Simulation summary

a-InGaZnO4 (low density, 5.53 g/cc), O atom (bonded to 1 In, 1 Ga and 1 Zn; 3.77 Å from the defect) at an O vacancy holding one H (charge -1; as H on metal; the missing O was bonded to 2 In, 1 Ga and 1 Zn; nearest metals Zn at 1.9 Å, Ga at 2.0 Å, In at 2.6 Å, In at 2.8 Å and Ga at 3.2 Å)
functional: DFT-r2SCAN
remark: such values missed their lab check; a learned potential made the glass; metals trap two of the electrons, and in HSE06 such forms are almost never as stable as charge +1
quadrupole coupling C_Q of ¹⁷O: 5.66 MHz
field-gradient asymmetry η: 0.51